Computed values

formula	space group	functional	volume [Å³/atom]
hexagonal LaCO3F	P-62m, #189	OFR2	12.2
rhombohedral MoBaF6	R-3m, #166	hybrid DFT (HSE06)	15.2